DFT results

| compound | space group | case | theory | remark | result |
|---|---|---|---|---|---|
| rhombohedral GaAlSb2 | R3m, rhombohedral | - | MACE-MPA-0 (machine-learned potential) | - | V/N 29.9 Å³ per atom |
| orthorhombic CSiO4 | C2221, orthorhombic | - | GGA-PBEsol | - | D_calc 2.825 g/cm^3; average nearest-neighbor distance 1.426 Å; length of lattice vector a 6.263 Å; b-axis length 6.266 Å; c-axis length 6.237 Å; mean distance d_avg of the 4 nearest atoms from the C site 1.386 Å |
| tetragonal Pb4SnSe5 | I4/mmm, tetragonal | (001) in-plane biaxial strain of +1% | RPBE | - | V/N 32.0 Å³ per atom |
| tetragonal Sr2ZrTaO6 | P4/mmm, tetragonal | - | PET-OMat-S (machine-learned potential) | without LO-TO splitting | highest Γ-point phonon frequency 707 cm⁻¹ |